## 2H-niobium(IV) selenide, Cl dopant on a Se site (Cl_{Se}), 1 of 16 replaced
LDA results
remark: doubtful: it includes the strain energy of another functional's geometry
substitution energy: -1.23 eV

## RuNi3Al4 [Cmmm], Ir dopant on a Ru site (Ir_{Ru}), 1 of 4 replaced
GGA-PBEsol results
substitution energy: -0.37 eV

## Au2Cu [Pnma], (100) surface, 8.3 Å film
SevenNet-l3i5 (machine-learned potential) results
surface energy per unit area: 1.05 J/m2

## Li4SeO5(001) [C2/c], film 11.6 angstroms in thickness
GGA-PBEsol results
CBM depth below vacuum: 2.78 eV